Simulation summary

## Rb2I2BrCl (space group #8), superlattice period 1 + 1
DFT (r2SCAN) results
formation energy: -1.51 eV per atom

## SnZr6Ag (space group #187)
PET-OMAD-S (machine-learned potential) results
formation energy: -0.20 eV per atom

## LaScSi (space group I4/mmm)
DFT-PBEsol results
formation energy: -0.64 eV per atom

## SeO2 (space group P42/mbc)
MACE-MPA-0+D3(BJ) (machine-learned potential) results
formation energy: -0.93 eV per atom
experiment: formation enthalpy -225.4 kJ/mol, or -0.7787 eV/atom (tetragonal, 298.15 K)

## PtIr3Ge4 (space group #123)
DFT (r2SCAN) results
formation energy: 0.08 eV per atom

## PdInAu2Sb2 (space group #160)
DFT (LDA) results
remark: doubtful: it includes the strain energy of another functional's geometry
formation energy: -0.07 eV per atom

## Sr2GeO4 (strontium orthogermanate) (space group #139)
SevenNet-l3i5 (machine-learned potential) results
formation energy: -2.42 eV per atom

## Mg3BN3 (magnesium boron nitride) (space group #123)
DFT (LDA) results
formation energy: -0.98 eV per atom

## AlIrHfBa (space group #216)
hybrid DFT (HSE06) results
remark: doubtful: two programs disagree under PBEsol
formation energy: 0.02 eV per atom

## LuAu2AgGa2 (space group P-3m1)
TM results
remark: doubtful: it includes the strain energy of another functional's geometry
formation energy: -0.45 eV per atom

## AuCdSr2 (space group #38)
PET-OMat-S (machine-learned potential) results
formation energy: -0.54 eV per atom

## SnCd2SiAs4 (space group #82)
hybrid DFT (HSE06) results
formation energy: -0.20 eV per atom